- Y2CoSi2 (C2/m, #12): r²SCAN magnetisation 0.16 T, spin polarisation at Fermi level 27 %
- C30H24CuN6O10S2 (P-1, #2): r2SCAN+rVV10 magnetisation 0.016 T
- Rb3Ce2ZrS6 (C2/m, #12): r2SCAN+rVV10 magnetisation 0.10 T, spin polarisation at Fermi level 72 %
- Na2Ni(C5O5)2·6H2O (P-1, #2): r2SCAN+U+rVV10 magnetisation 0.058 T
- FeCoAl2 (P4/mmm, #123): r²SCAN magnetisation 0.21 T, spin polarisation at Fermi level -56 %
- Ta4FeRh (P4/mcc): r²SCAN magnetisation 0.094 T, spin polarisation at Fermi level 2 %
- CrHfN2 (I41/amd, #141): r²SCAN magnetisation 0.79 T, spin polarisation at Fermi level 21 %
- Ba5Al (C2/m, #12): r²SCAN magnetisation 0.003 T, spin polarisation at Fermi level -9 %
- Li4CuNi3O8 (C2/m, #12): r2SCAN+U magnetisation 0.085 T
- C12H24Ca2CoN6O24 (P-1, #2): r2SCAN+U+rVV10 magnetisation 0.054 T
- EuPtBr6 (C2/c): r2SCAN+rVV10 magnetisation 0.36 T, spin polarisation at Fermi level 75 %
- V2Co3Rh3 (Pmmm, #47): r²SCAN magnetisation 0.39 T, spin polarisation at Fermi level -75 %
- Ba4PdSI2 (P2/m, #10): r2SCAN+rVV10 magnetisation 0.057 T, spin polarisation at Fermi level 41 %
- PaHSeBr (R3m, #160): r2SCAN+rVV10 magnetisation 0.13 T, spin polarisation at Fermi level 100 %
- Mn3FePd12 (P4/mmm, #123): r²SCAN magnetisation 0.95 T, spin polarisation at Fermi level -48 %
- Eu2W3O12 (C2/c, #15): r²SCAN magnetisation 0.59 T
- NaGdCr2O8 (I-4m2, #119): r²SCAN magnetisation 0.50 T
- Ba4Fe2PtO10 (Cmce): r2SCAN+U magnetisation 0.37 T
- Ni2RhPt (I4/mmm, #139): r²SCAN magnetisation 0.70 T, spin polarisation at Fermi level -65 %
- Mn2BrCl5 (Amm2, #38): r2SCAN+U+rVV10 magnetisation 0.48 T, spin polarisation at Fermi level 100 %
- Sr3BiO6 (R-3, #148): r²SCAN magnetisation 0.067 T, spin polarisation at Fermi level -100 %
- Rb2KPuF6 (P21/c, #14): r2SCAN+U magnetisation 0.28 T
- Ni3Rh (C2/m, #12): r²SCAN magnetisation 0.81 T, spin polarisation at Fermi level -66 %
- CeMgPd (P-62m, #189): r²SCAN magnetisation 0.21 T, spin polarisation at Fermi level 22 %